Simulation summary

| crystal | case | functional | length of the Ga-Cl bond before it breaks [Å] |
|---|---|---|---|
| otherwise clean GaAs(001) with the c(4×4)α reconstruction | reaction Cl* → Cl(g) (desorption of a radical) at a surface Ga atom, a neighbouring As bears nothing, the dimer is the middle one of its block, 1.28 nm² cell | r2SCAN+rVV10 | 2.17 |